When Al4 F3 N3 (100) (C2) (film thickness 8.2 Å) is calculated with PBE, the EA is 2.56 eV. We ran PBE on the (11-20) surface of alpha-Mg3Bi2 (P-3m1) (9.4 Å film) and found that its EA is 4.01 eV.